Relaxed structures from a DFT study of a Si vacancy near the interface of ZrO2/SiO2 on Si(001)

They can include metastable forms and reference structures, such as a clean host or a free molecule. Learned potentials proposed many of the starting structures, and made any amorphous part.

A periodic cell (H4O130Si121Zr33, charge -3, net moment 1 μB), relaxed in r2SCAN:
288
Lattice="10.8885 0 0 0 10.8885 0 1.0815 -0.3679 38.1182" pbc="T T T"
O 2.903 2.694 0.159
O 8.371 8.074 0.221
Si 4.077 3.826 0.325
Si 9.501 9.244 0.315
Si 2.045 7.025 0.419
Si 1.637 1.704 0.456
Si 7.243 6.945 0.545
Si 4.154 9.353 0.488
Si 7.547 1.766 0.609
Si 9.224 3.54 0.659
Si 0.287 8.12 1.595
Si 2.869 0.019 1.672
Si 5.715 2.748 1.703
Si 8.515 -0.014 1.766
Si 8.355 5.35 1.846
Si 3.066 5.429 1.763
Si 5.682 8.158 1.813
Si 0.148 2.725 1.906
Si 4.32 1.341 3.041
Si 1.607 4.12 3.131
Si 9.838 6.755 3.058
Si 1.578 9.492 3.067
Si 7.083 9.533 3.12
Si 6.976 4.061 3.217
Si 4.386 6.757 3.191
Si 9.825 1.254 3.251
Si 2.979 2.704 4.444
Si 8.453 8.118 4.44
Si 5.677 -0.014 4.464
Si 8.391 2.657 4.516
Si 0.273 5.454 4.518
Si 2.962 8.143 4.463
Si 5.696 5.421 4.6
Si 0.293 10.792 4.559
Si 1.648 1.333 5.848
Si 9.768 4.063 5.845
Si 7.036 1.301 5.882
Si 4.314 4.031 5.88
Si 1.644 6.793 5.887
Si 7.103 6.791 5.886
Si 9.787 9.438 5.872
Si 4.339 9.49 5.851
Si 2.992 -0.024 7.227
Si 0.254 2.694 7.187
Si 5.695 2.688 7.233
Si 5.717 8.138 7.248
Si 8.403 10.785 7.22
Si 3.021 5.429 7.253
Si 8.431 5.413 7.262
Si 0.248 8.097 7.253
Si 9.755 1.313 8.521
Si 1.606 4.082 8.546
Si 4.36 1.324 8.603
Si 7.039 4.046 8.616
Si 1.624 9.476 8.572
Si 4.442 6.733 8.672
Si 9.775 6.775 8.655
Si 7.102 9.418 8.667
Si 11.092 -0.054 9.877
Si 2.975 2.741 9.892
Si 8.436 2.678 9.916
Si 3.006 8.121 9.935
Si 5.74 -0.042 9.95
Si 11.116 5.358 9.955
Si 5.865 5.429 10.143
Si 8.361 7.981 10.138
Si 1.588 1.335 11.141
Si 7.042 1.362 11.333
Si 4.313 4.091 11.308
Si 9.583 4.175 11.29
Si 1.571 6.804 11.271
Si 4.452 9.415 11.29
Si 9.708 9.534 11.295
Si 7.443 6.37 11.976
Si 11.021 2.675 12.425
Si 3.006 0.016 12.452
Si 11.068 8.173 12.624
Si 8.319 -0.042 12.749
Si 5.662 2.746 12.69
Si 2.963 5.519 12.657
Si 5.802 8.038 12.749
Si 9.34 6.87 13.602
Si 1.435 4.106 13.726
Si 6.962 4.418 13.726
Si 1.597 9.639 13.797
Si 4.228 1.361 13.957
Si 9.713 1.406 13.967
Si 4.204 6.956 14.138
Si 6.929 9.537 14.233
Si 10.65 5.324 14.796
Si 8.565 3.175 15.025
Si 2.55 2.583 15.076
Si 0.491 0.256 15.204
Si 5.82 5.761 15.323
Si 3.217 8.825 15.264
Si 5.015 10.469 15.296
Si 8.174 7.874 15.436
O 9.712 4.214 15.606
O 1.523 1.444 15.658
H 11.299 6.207 15.808
O 7.009 6.784 15.819
O 7.862 2.515 16.369
O 3.065 3.337 16.432
O 11.17 10.311 16.619
H 5.289 -0.008 16.707
O 5.198 5.284 16.765
O 2.45 8.678 16.75
O 8.913 8.09 16.918
Si 1.246 9.404 17.573
Si 7.792 2.745 17.963
Si 2.559 3.4 17.959
O 1.028 3.983 18.024
O 10.029 5.931 17.994
Si 5.265 4.646 18.22
Si 9.763 7.519 18.172
O 6.379 3.476 18.27
O 11.183 8.289 18.266
O 9.189 3.471 18.419
O 2.65 1.931 18.611
Si 10.464 4.489 18.59
O 3.744 4.268 18.683
O 1.939 10.284 18.749
O 7.602 1.372 18.789
O 5.855 5.648 19.365
Si 2.064 0.785 19.572
O 8.97 7.732 19.615
O 6.677 10.06 19.924
O 0.565 1.296 19.963
Si 7.567 0.528 20.16
O 10.693 4.691 20.18
O 9.143 0.212 20.45
Si 6.372 5.2 20.84
O 2.934 0.604 20.916
Si 10.37 1.017 21.098
O 7.832 4.571 21.091
Si 9.211 7.996 21.201
Zr 5.994 8.792 21.265
O 7.082 1.231 21.533
O 5.314 4.138 21.501
O 10.426 8.922 21.527
O 6.362 6.655 21.582
Zr 9.745 4.465 21.833
O 3.303 5.721 21.805
O 10 2.402 21.919
O 4.145 8.215 21.971
O 7.874 8.598 22.018
O 9.343 6.606 22.09
O 2.848 3.151 22.217
O 1.551 7.623 22.231
Si 3.94 4.319 22.299
O 10.971 0.251 22.4
Si 3.028 7.153 22.469
O 5.431 10.253 22.546
Zr 3.161 1.069 22.863
Zr 0.684 9.208 23.145
O 11.304 4.806 23.188
O 2.563 9.934 23.323
Zr 7.598 6.639 23.367
Zr 6.639 0.867 23.466
O 5.01 1.974 23.472
O 1.524 1.802 23.792
O 6.474 5.024 23.933
Zr 10.403 1.526 24.035
O 8.402 2.022 24.017
O 3.929 4.494 23.976
O 8.86 4.89 23.99
O 3.353 7.173 24.132
O 5.901 7.623 24.127
Zr 4.453 9.205 24.138
Zr 1.86 3.781 24.251
O 11.464 7.842 24.742
Zr 10.446 6.018 24.793
O 8.732 7.484 24.835
O 10.62 10.592 24.834
O 6.23 10.178 24.891
O 3.719 0.375 25.037
Zr 7.515 3.624 25.12
Zr 5.047 5.961 25.101
O 10.941 3.107 25.345
O 6.564 1.713 25.543
Zr 4.479 2.315 25.575
O 1.389 5.496 25.55
O 2.643 3.058 26.065
O 5.613 4.076 26.11
Zr 2.139 7.347 26.105
O 3.718 8.813 26.069
O 6.695 6.34 26.45
O 3.764 6.074 26.647
O 8.552 9.817 26.586
O 9.785 6.041 26.688
Zr 6.726 -0.149 26.775
Zr 8.29 7.651 26.837
Zr 10.487 10.401 26.891
Zr 3.055 10.55 26.938
O 1.441 0.804 26.973
O 8.005 3.783 27.028
O 1.294 9.155 26.974
O 9.9 1.464 27.142
Zr 0.917 2.761 27.243
O 4.716 0.913 27.392
O 6.444 8.903 27.663
Zr 6.493 4.947 28.01
O 9.99 8.047 28.066
O 1.853 6.884 28.174
O 7.246 1.171 28.277
O 10.37 3.961 28.332
Zr 8.876 2.506 28.517
O 2.2 3.836 28.477
Zr 3.363 5.511 28.639
O 4.871 3.753 28.651
O 8.041 6.234 28.666
Zr 9.973 5.927 28.831
O 2.834 9.703 28.946
O 5.215 6.455 28.989
O 10.627 10.378 29.031
Zr 0.868 8.571 29.095
Zr 5.568 1.899 29.292
O 0.876 1.921 29.525
O 7.287 3.493 29.543
Zr 5.776 8.398 29.512
O 5.39 10.555 29.827
O 3.687 1.534 30.002
O 11.022 7.041 30.253
O 9.229 1.877 30.439
Zr 2.34 3.016 30.354
O 2.868 5.179 30.544
O 7.393 8.276 30.533
Zr 10.888 0.529 30.746
Zr 3.554 10.383 30.654
O 9.551 4.665 30.942
O 1.034 9.422 31.029
O 4.426 8.524 31.072
O 5.847 2.505 31.407
Zr 7.915 3.266 31.548
O 1.952 0.926 31.795
O 1.064 3.72 31.87
Si 7.711 8.458 32.104
O 3.541 3.432 32.228
Si 10.582 4.538 32.164
O 7.079 4.967 32.263
Zr 11.183 7.948 32.31
O 9.181 7.923 32.378
O 9.88 0.083 32.459
O 2.424 7.259 32.452
O 7.442 9.998 32.506
Si 4.85 2.628 32.689
Zr 2.533 5.221 32.651
O 7.838 1.746 32.828
O 11.231 5.878 32.785
O 6.534 7.623 32.939
O 3.189 9.882 32.9
Si 8.413 0.273 33.113
O 4.261 1.161 33.086
Si 2.749 0.526 33.174
O 4.756 5.981 33.172
Zr 4.086 8.014 33.159
O 9.805 3.634 33.303
Si 6.402 5.975 33.292
O 5.456 3.328 34.04
O 11.201 8.744 34.142
O 1.932 0.817 34.505
O 2.44 5.235 34.62
O 8.287 0.088 34.737
O 7.218 5.864 34.704
Si 10.017 3.465 34.952
O 3.426 7.645 35.024
O 11.54 2.908 35.305
O 9.27 7.484 35.45
O 8.823 2.524 35.469
O 3.512 2.555 35.534
O 9.66 4.933 35.52
Si 5.141 2.807 35.573
Si 10.766 8.157 35.578
O 6.232 1.58 35.709
Si 1.984 1.967 35.659
Si 8.503 6.077 35.694
Si 2.457 6.478 35.655
Si 7.845 1.256 35.767
O 11.836 6.999 35.934
O 5.471 3.794 36.83
O 10.825 9.224 36.829
O 1.908 1.254 37.112
O 2.89 5.897 37.108
O 7.875 6.004 37.188
O 8.189 0.779 37.26
H 10.784 3.586 37.442
H 5.891 9.557 37.397
O 4.161 7.85 38.101

A periodic cell (H4O130Si121Zr33, charge -3, net moment 1 μB), relaxed in r2SCAN:
288
Lattice="10.8885 0 0 0 10.8885 0 1.0815 -0.3679 38.1182" pbc="T T T"
O 2.871 2.707 0.159
O 8.334 8.091 0.216
Si 4.048 3.836 0.317
Si 9.471 9.255 0.303
Si 1.606 1.715 0.448
Si 2.014 7.033 0.411
Si 7.208 6.959 0.531
Si 4.119 9.365 0.476
Si 7.518 1.777 0.602
Si 9.193 3.554 0.651
Si 0.253 8.129 1.584
Si 2.835 0.031 1.66
Si 5.683 2.757 1.693
Si 8.487 -0.003 1.757
Si 3.035 5.439 1.755
Si 8.315 5.364 1.833
Si 5.647 8.17 1.8
Si 0.116 2.736 1.896
Si 4.283 1.353 3.028
Si 9.796 6.77 3.043
Si 1.574 4.13 3.12
Si 1.542 9.505 3.052
Si 7.048 9.547 3.106
Si 9.794 1.267 3.242
Si 6.941 4.075 3.204
Si 4.353 6.77 3.18
Si 5.639 -0.002 4.445
Si 2.941 2.709 4.435
Si 8.418 8.136 4.429
Si 2.924 8.157 4.445
Si 8.359 2.675 4.501
Si 0.224 5.462 4.494
Si 5.659 5.43 4.589
Si 0.264 10.807 4.55
Si 9.744 4.064 5.839
Si 1.583 6.808 5.849
Si 4.299 9.506 5.831
Si 1.616 1.34 5.852
Si 6.992 1.327 5.854
Si 4.271 4.042 5.867
Si 7.072 6.799 5.867
Si 9.747 9.465 5.862
Si 2.963 -0.017 7.229
Si 8.367 -0.05 7.195
Si 0.227 2.701 7.2
Si 5.645 2.687 7.223
Si 2.932 5.43 7.204
Si 8.4 5.413 7.242
Si 0.216 8.122 7.234
Si 5.678 8.149 7.21
Si 9.717 1.339 8.543
Si 4.32 1.329 8.617
Si 7.005 4.043 8.588
Si 1.594 4.07 8.571
Si 4.322 6.757 8.575
Si 9.761 6.772 8.621
Si 1.583 9.492 8.573
Si 7.037 9.49 8.601
Si 11.061 -0.043 9.889
Si 8.348 2.663 9.947
Si 2.974 8.137 9.928
Si 5.713 -0.018 9.967
Si 2.978 2.745 9.951
Si 5.649 5.385 9.98
Si 11.129 5.401 9.954
Si 8.366 8.104 9.994
Si 1.556 1.336 11.174
Si 9.703 4.068 11.259
Si 1.624 6.777 11.298
Si 4.375 9.467 11.295
Si 9.704 9.536 11.329
Si 6.98 1.36 11.405
Si 4.383 3.995 11.431
Si 7.048 6.672 11.374
Si 2.98 0.042 12.489
Si 11.015 2.609 12.529
Si 11.133 8.18 12.601
Si 2.989 5.442 12.7
Si 5.713 8.076 12.719
Si 8.34 -0.018 12.779
Si 8.322 5.234 12.773
Si 5.877 2.817 12.918
Si 1.466 4.022 13.799
Si 1.632 9.602 13.821
Si 4.314 1.323 13.943
Si 9.713 6.839 13.855
Si 9.552 1.537 14.085
Si 4.415 6.7 14.162
Si 7 9.459 14.203
Si 8.107 3.642 15.038
Si 2.623 2.492 15.097
Si 10.814 5.23 15.076
Si 0.449 0.255 15.229
Si 3.3 8.677 15.26
Si 5.069 10.373 15.261
Si 6.246 5.398 15.418
Si 8.273 7.828 15.463
O 9.544 4.323 15.649
O 1.55 1.386 15.667
O 7.139 6.721 15.838
H 0.722 5.808 16.185
O 7.712 2.67 16.384
O 3.078 3.296 16.45
O 11.19 10.265 16.629
H 5.34 -0.122 16.677
O 2.493 8.635 16.736
O 5.356 5.17 16.8
O 8.966 8.118 16.95
Si 1.292 9.367 17.566
Si 7.765 2.745 17.986
Si 2.561 3.386 17.972
O 1.018 3.943 18.049
O 10.018 5.918 18.04
Si 9.801 7.514 18.202
Si 5.285 4.607 18.285
O 11.242 8.25 18.281
O 6.371 3.423 18.498
O 9.182 3.447 18.452
O 2.673 1.924 18.639
Si 10.455 4.463 18.616
O 7.647 1.312 18.736
O 3.733 4.285 18.683
O 1.99 10.264 18.73
O 5.835 5.668 19.402
Si 2.081 0.759 19.57
O 8.998 7.744 19.634
O 0.572 1.25 19.949
O 6.688 10.039 19.916
Si 7.577 0.512 20.134
O 10.703 4.674 20.203
O 9.145 0.194 20.471
O 2.936 0.58 20.925
Si 6.371 5.196 20.862
Si 10.383 1 21.096
O 7.835 4.578 21.122
Si 9.222 7.996 21.221
Zr 6.001 8.779 21.259
O 7.073 1.231 21.497
O 5.319 4.129 21.521
O 10.435 8.924 21.549
O 6.362 6.65 21.61
Zr 9.747 4.454 21.847
O 3.309 5.711 21.824
O 10.016 2.389 21.913
O 4.153 8.208 21.985
O 7.878 8.592 22.027
O 9.355 6.604 22.108
O 2.844 3.146 22.226
O 1.558 7.618 22.244
Si 3.942 4.307 22.315
O 10.996 0.25 22.404
Si 3.035 7.146 22.481
O 5.444 10.243 22.537
Zr 3.155 1.062 22.866
O 11.305 4.802 23.2
Zr 0.695 9.206 23.157
O 2.575 9.927 23.335
Zr 6.642 0.873 23.436
Zr 7.604 6.633 23.376
O 5.006 1.967 23.458
O 1.528 1.798 23.81
O 6.476 5.018 23.945
Zr 10.405 1.522 24.03
O 8.404 2.024 24.003
O 3.935 4.474 23.994
O 8.864 4.888 24.004
O 3.36 7.164 24.143
O 5.908 7.618 24.145
Zr 4.469 9.201 24.138
Zr 1.859 3.778 24.261
Zr 10.45 6.018 24.799
O 8.737 7.485 24.843
O 11.469 7.84 24.753
O 10.617 10.589 24.834
O 6.237 10.186 24.878
O 3.724 0.38 25.039
Zr 7.52 3.621 25.126
Zr 5.051 5.958 25.11
O 10.938 3.104 25.349
O 6.564 1.717 25.531
Zr 4.48 2.324 25.563
O 1.391 5.494 25.56
O 2.643 3.053 26.073
O 5.617 4.076 26.125
Zr 2.145 7.349 26.11
O 3.721 8.818 26.07
O 6.695 6.343 26.461
O 8.55 9.818 26.587
O 9.784 6.04 26.694
O 3.767 6.075 26.656
Zr 6.728 -0.143 26.762
Zr 8.289 7.654 26.839
Zr 10.486 10.398 26.891
Zr 3.058 10.557 26.932
O 1.437 0.803 26.975
O 8.006 3.783 27.035
O 1.297 9.157 26.976
O 9.896 1.462 27.143
Zr 0.913 2.759 27.244
O 4.717 0.921 27.394
O 6.435 8.914 27.66
Zr 6.491 4.948 28.017
O 9.991 8.052 28.063
O 1.854 6.887 28.179
O 7.243 1.171 28.274
O 10.367 3.959 28.337
Zr 8.872 2.504 28.516
O 2.193 3.839 28.481
Zr 3.364 5.51 28.643
O 4.863 3.761 28.661
O 8.042 6.235 28.673
Zr 9.972 5.926 28.83
O 2.835 9.704 28.946
O 5.212 6.46 28.996
O 10.623 10.379 29.033
Zr 0.869 8.573 29.093
Zr 5.56 1.896 29.286
O 0.868 1.92 29.526
O 7.279 3.489 29.544
Zr 5.766 8.407 29.506
O 5.383 10.563 29.832
O 3.677 1.537 30
O 11.016 7.045 30.254
O 9.221 1.876 30.443
Zr 2.33 3.018 30.354
O 2.857 5.183 30.548
O 7.384 8.286 30.526
Zr 10.879 0.53 30.745
Zr 3.544 10.388 30.654
O 9.54 4.666 30.941
O 1.031 9.424 31.03
O 4.418 8.53 31.074
O 5.837 2.504 31.407
Zr 7.904 3.265 31.544
O 1.943 0.929 31.794
O 1.052 3.722 31.871
Si 7.7 8.46 32.098
O 3.528 3.433 32.227
Si 10.571 4.541 32.163
O 7.064 4.966 32.256
Zr 11.17 7.949 32.3
O 9.168 7.923 32.374
O 9.87 0.081 32.46
O 2.41 7.262 32.451
O 7.429 9.999 32.508
Zr 2.52 5.223 32.647
Si 4.838 2.63 32.686
O 7.828 1.747 32.831
O 11.218 5.881 32.785
O 6.521 7.623 32.929
O 3.179 9.885 32.904
Si 8.402 0.274 33.111
O 4.25 1.165 33.092
Si 2.737 0.529 33.173
O 4.741 5.982 33.168
Zr 4.074 8.017 33.152
O 9.79 3.639 33.302
Si 6.387 5.977 33.281
O 5.442 3.334 34.037
O 11.187 8.749 34.136
O 1.915 0.823 34.502
O 2.422 5.237 34.619
O 8.273 0.091 34.738
O 7.202 5.866 34.695
Si 9.998 3.471 34.949
O 3.413 7.647 35.023
O 11.521 2.916 35.304
O 9.254 7.489 35.444
O 8.806 2.53 35.469
O 3.493 2.56 35.534
O 9.641 4.938 35.521
Si 5.122 2.812 35.566
Si 2.44 6.483 35.648
Si 10.749 8.162 35.568
O 6.213 1.586 35.709
Si 1.964 1.974 35.652
Si 8.483 6.083 35.683
Si 7.827 1.261 35.761
O 11.82 7.008 35.934
O 5.449 3.8 36.826
O 10.8 9.232 36.821
O 1.881 1.261 37.106
O 2.866 5.899 37.105
O 7.847 6.015 37.176
O 8.166 0.784 37.256
H 10.756 3.6 37.436
H 5.855 9.569 37.384
O 4.125 7.862 38.097

A periodic cell (H4O130Si121Zr33, charge -3, net moment 1 μB), relaxed in r2SCAN:
288
Lattice="10.8885 0 0 0 10.8885 0 1.0815 -0.3679 38.1182" pbc="T T T"
O 2.797 2.726 0.136
O 8.26 8.114 0.199
Si 3.973 3.852 0.312
Si 9.403 9.271 0.301
Si 1.537 1.732 0.44
Si 1.942 7.044 0.413
Si 7.141 6.978 0.525
Si 4.041 9.383 0.465
Si 7.445 1.795 0.603
Si 9.117 3.572 0.645
Si 0.177 8.14 1.582
Si 2.763 0.052 1.652
Si 5.605 2.777 1.685
Si 8.414 0.014 1.755
Si 8.239 5.384 1.827
Si 2.956 5.451 1.757
Si 5.572 8.19 1.786
Si 10.932 2.756 1.884
Si 4.203 1.381 3.024
Si 9.712 6.789 3.044
Si 1.468 9.525 3.037
Si 1.479 4.154 3.127
Si 6.966 9.57 3.103
Si 9.719 1.292 3.233
Si 6.856 4.1 3.194
Si 4.278 6.788 3.164
Si 5.558 0.027 4.444
Si 2.861 2.741 4.43
Si 2.848 8.172 4.422
Si 8.333 8.155 4.428
Si 8.274 2.702 4.484
Si 10.999 5.475 4.51
Si 0.193 10.831 4.533
Si 5.578 5.457 4.583
Si 1.534 1.369 5.834
Si 6.917 1.368 5.849
Si 1.501 6.829 5.823
Si 4.215 9.524 5.81
Si 9.673 9.492 5.843
Si 4.189 4.077 5.866
Si 9.605 4.082 5.868
Si 6.988 6.82 5.875
Si 2.892 0.014 7.197
Si 8.307 -0.008 7.173
Si 5.561 2.719 7.224
Si 11.027 2.731 7.178
Si 2.835 5.464 7.193
Si 11.024 8.14 7.207
Si 5.597 8.182 7.2
Si 8.231 5.412 7.31
Si 9.644 1.373 8.541
Si 1.543 4.04 8.543
Si 1.488 9.546 8.524
Si 4.21 1.383 8.588
Si 4.229 6.801 8.558
Si 9.684 6.774 8.587
Si 6.978 9.537 8.567
Si 6.753 4.093 8.733
Si 11.026 0 9.888
Si 5.656 0.052 9.912
Si 8.263 2.717 9.931
Si 11.098 5.42 9.902
Si 8.305 8.127 9.934
Si 2.9 8.22 9.86
Si 3.081 2.935 9.951
Si 5.207 5.369 10.193
Si 1.641 1.415 11.019
Si 9.687 4.066 11.229
Si 1.691 6.734 11.212
Si 6.892 6.739 11.239
Si 4.347 9.524 11.23
Si 9.709 9.478 11.284
Si 6.954 1.388 11.386
Si 3.384 5.373 12.283
Si 2.992 0.103 12.428
Si 11.139 2.644 12.415
Si 8.318 5.428 12.597
Si 11.179 8.111 12.587
Si 8.341 -0.057 12.707
Si 5.58 2.8 12.73
Si 5.712 8.18 12.665
Si 1.787 4.023 13.527
Si 1.72 9.571 13.759
Si 9.847 1.29 13.894
Si 9.793 6.747 13.921
Si 4.376 1.246 13.99
Si 4.307 6.822 14
Si 7.071 4.042 14.087
Si 7.056 9.454 14.186
Si 11.137 5.133 14.947
Si 2.694 2.476 15.031
Si 0.608 0.163 15.163
Si 8.874 2.96 15.178
Si 3.321 8.677 15.219
Si 5.928 5.732 15.313
Si 5.127 10.295 15.294
Si 8.311 7.8 15.454
O 1.569 1.416 15.59
O 10.103 3.994 15.609
O 7.123 6.742 15.81
H 1.016 5.755 16.057
O 3.071 3.314 16.391
O 8.349 2.195 16.543
O 11.277 10.259 16.601
O 5.168 5.41 16.74
O 2.521 8.59 16.701
H 5.375 10.693 16.714
O 8.982 8.085 16.949
Si 1.349 9.343 17.549
Si 2.654 3.339 17.944
O 6.577 3.559 17.881
Si 7.958 2.722 18.009
O 10.132 5.907 17.963
O 1.148 3.962 18.131
Si 5.38 4.624 18.116
Si 9.851 7.491 18.184
O 11.271 8.257 18.27
O 2.725 1.858 18.572
O 9.298 3.49 18.555
O 3.909 4.14 18.63
Si 10.584 4.504 18.653
O 2.055 10.22 18.724
O 7.519 1.514 18.973
O 5.973 5.532 19.33
Si 2.144 0.725 19.552
O 9.044 7.681 19.618
O 0.639 1.226 19.937
O 6.702 10.071 19.955
Si 7.601 0.524 20.231
O 10.784 4.79 20.233
O 9.193 0.209 20.395
Si 6.402 5.164 20.845
O 3 0.573 20.911
Si 10.426 0.993 21.067
O 7.857 4.544 21.14
Si 9.242 7.967 21.206
Zr 6.004 8.79 21.285
O 5.327 4.118 21.501
O 10.437 8.917 21.533
O 7.179 1.161 21.646
O 6.366 6.635 21.551
Zr 9.783 4.45 21.84
O 3.316 5.706 21.795
O 10.049 2.386 21.876
O 4.151 8.202 21.957
O 7.892 8.564 22.005
O 9.372 6.589 22.109
O 2.868 3.128 22.214
O 1.56 7.608 22.229
Si 3.951 4.305 22.296
O 11.003 0.237 22.386
Si 3.038 7.139 22.461
O 5.439 10.238 22.579
Zr 3.19 1.054 22.866
Zr 0.698 9.193 23.147
O 11.32 4.785 23.204
O 2.576 9.919 23.324
Zr 7.606 6.615 23.355
Zr 6.657 0.829 23.543
O 5.034 1.955 23.497
O 1.546 1.784 23.793
O 6.482 5.01 23.933
Zr 10.42 1.513 24.013
O 8.424 2.02 24.039
O 3.934 4.486 23.97
O 8.873 4.872 23.991
O 3.358 7.161 24.127
O 5.905 7.605 24.103
Zr 4.451 9.185 24.151
Zr 1.877 3.76 24.262
O 11.466 7.827 24.742
Zr 10.447 6.006 24.797
O 8.723 7.464 24.832
O 10.613 10.585 24.824
O 6.221 10.143 24.937
O 3.721 0.358 25.043
Zr 7.528 3.614 25.123
Zr 5.05 5.949 25.096
O 10.951 3.083 25.342
O 6.583 1.691 25.576
Zr 4.486 2.297 25.594
O 1.388 5.479 25.562
O 2.65 3.042 26.075
O 5.616 4.061 26.103
Zr 2.137 7.332 26.112
O 3.711 8.796 26.079
O 6.683 6.334 26.448
O 3.764 6.057 26.644
O 8.547 9.804 26.595
O 9.777 6.029 26.687
Zr 6.722 -0.168 26.816
Zr 8.282 7.637 26.837
Zr 10.48 10.4 26.888
Zr 3.043 10.537 26.939
O 1.431 0.794 26.968
O 8.001 3.779 27.035
O 1.281 9.146 26.972
O 9.889 1.459 27.152
Zr 0.905 2.749 27.244
O 4.707 0.901 27.401
O 6.437 8.882 27.679
Zr 6.48 4.938 28.006
O 9.979 8.028 28.07
O 1.852 6.88 28.177
O 7.237 1.16 28.305
O 10.361 3.955 28.334
Zr 8.866 2.503 28.526
O 2.185 3.822 28.479
O 4.855 3.744 28.637
Zr 3.351 5.494 28.639
O 8.025 6.226 28.661
Zr 9.956 5.917 28.839
O 2.813 9.7 28.948
O 5.199 6.44 28.995
O 10.604 10.368 29.025
Zr 0.85 8.562 29.095
Zr 5.548 1.897 29.298
O 0.847 1.908 29.517
O 7.264 3.488 29.543
Zr 5.745 8.383 29.519
O 5.367 10.549 29.829
O 3.663 1.535 30.001
O 11.008 7.032 30.254
O 9.209 1.882 30.449
Zr 2.302 3.007 30.357
O 2.84 5.17 30.541
O 7.363 8.265 30.533
Zr 10.857 0.52 30.746
Zr 3.533 10.384 30.654
O 9.514 4.677 30.925
O 0.996 9.419 31.029
O 4.391 8.521 31.073
O 5.808 2.514 31.405
Zr 7.881 3.269 31.55
O 1.917 0.928 31.784
O 1.017 3.722 31.862
Si 7.673 8.45 32.105
O 3.49 3.425 32.228
Si 10.539 4.545 32.153
O 7.031 4.97 32.246
Zr 11.143 7.949 32.309
O 2.38 7.261 32.448
O 9.141 7.91 32.378
O 9.839 0.078 32.456
O 7.404 9.99 32.504
Zr 2.489 5.222 32.646
Si 4.806 2.631 32.685
O 7.792 1.74 32.816
O 11.189 5.879 32.783
O 6.486 7.62 32.933
O 3.15 9.884 32.897
Si 8.37 0.27 33.109
O 4.223 1.16 33.08
Si 2.708 0.528 33.167
O 4.704 5.979 33.16
Zr 4.041 8.014 33.16
O 9.74 3.646 33.282
Si 6.35 5.973 33.278
O 5.403 3.341 34.033
O 11.147 8.759 34.134
O 1.875 0.824 34.487
O 2.385 5.24 34.614
O 8.229 0.096 34.733
O 7.16 5.86 34.689
Si 9.949 3.476 34.935
O 3.372 7.645 35.02
O 11.473 2.918 35.278
O 8.753 2.537 35.447
O 9.209 7.494 35.431
O 3.445 2.563 35.513
O 9.599 4.944 35.504
Si 1.915 1.978 35.638
Si 5.073 2.819 35.563
Si 2.394 6.485 35.648
Si 10.702 8.17 35.566
O 6.163 1.593 35.698
Si 8.44 6.087 35.679
Si 7.777 1.269 35.754
O 11.773 7.012 35.919
O 5.389 3.811 36.818
O 10.749 9.239 36.815
O 1.82 1.27 37.09
O 2.809 5.902 37.105
O 8.114 0.8 37.249
O 7.798 6.022 37.166
H 10.671 3.608 37.422
H 5.77 9.582 37.366
O 4.042 7.88 38.091
